Simulation summary

Within DFT (PBE), a sheet of WSeTe (remark: doubtful) is found to have an electron affinity χ of 3.24 eV.

Mg6SiSnGe (100) [Imm2, orthorhombic] (4.6 Å slab) was studied in HSE06 hybrid DFT, where its electron affinity χ equals 3.05 eV.